First-principles data

We ran HSE06 hybrid DFT on a complex of substitutional F on the O site and substitutional Sc on the Hf site (F(O)–Sc(Hf)) in o-HfO2 (Pca21) (charge -1, spin 1/2, on the O site with 3 Hf at a mean 2.10 Å, about C1 symmetry, nucleus: Hf with 7 O at 2.05 to 2.23 Å, 3.41 Å from the atom with the most spin) (remark: this charge is never the stable one; the electron may be partly the host's own) and found that its ∫(ρ↑ − ρ↓) dV over the atom's Voronoi cell is 0.019 electrons, its Ns↑ − Ns↓ in the atom's PAW sphere is 0.001 electrons and its integrated d spin density inside the atomic PAW sphere is 0.018 electrons.